First-principles data

MgCdS2 (R3m), (11-20) surface, 8.1 Å film
functional: SevenNet-0 (machine-learned potential)
surface energy: 0.5 J/m²

Co$_{4}$Ni$_{5}$ (I4/mmm, no. 139), (100) surface plane, 7.4 Å thin film
functional: MACE-MPA-0 (machine-learned potential)
surface energy: 2.7 J/m²

AlBaGa (P$\bar{6}$m2, no. 187), (11$\bar{2}$0) surface plane, 8.9 Å thin film
functional: HSE06 hybrid DFT
remark: doubtful: it includes the strain energy of another functional's geometry
surface energy: 0.9 J/m²

F$_{6}$FeLiRa (P312, no. 149), (11$\bar{2}$0) surface plane, 8.0 Å thin film
functional: GGA-PBEsol
surface energy: 0.5 J/m²

Bi$_{2}$FInO$_{4}$ (C2/m, no. 12), (010) surface plane, 5.1 Å thin film
functional: GGA-PBEsol
surface energy: 1.1 J/m²

RhSi$_{2}$Y$_{2}$ (P4/mbm, no. 127), (100) surface plane, 9.7 Å thin film
functional: GGA-PBEsol
surface energy: 1.7 J/m²

AgAl$_{5}$ (P$\bar{3}$m1, no. 164), (10$\bar{1}$0) surface plane, 7.4 Å thin film
functional: r2SCAN+SOC
surface energy: 0.9 J/m²

AlP$_{3}$Si (Pnma, no. 62), (001) surface plane, 6.1 Å thin film
functional: GGA-PBEsol
surface energy: 0.5 J/m²

Pd$_{4}$VW (P4/mmm, no. 123), (101) surface plane, 10.6 Å thin film
functional: r2SCAN+rVV10
remark: doubtful: it includes the strain energy of another functional's geometry
surface energy: 2.5 J/m²

Cs2TlSb (Imm2), (010) surface, 9.4 Å film
functional: r2SCAN+rVV10+SOC
remark: doubtful: it includes the strain energy of another functional's geometry
surface energy: 0.3 J/m²

Ag$_{3}$KTe$_{2}$ (C2/m, no. 12), (110) surface plane, 13.0 Å thin film
functional: PBEsol+D3(BJ)
remark: doubtful: it includes the strain energy of another functional's geometry
surface energy: 0.7 J/m²

MgSc$_{2}$Zn (P4/mmm, no. 123), (110) surface plane, 4.7 Å thin film
functional: PET-OMAD-S (machine-learned potential)
surface energy: 1.2 J/m²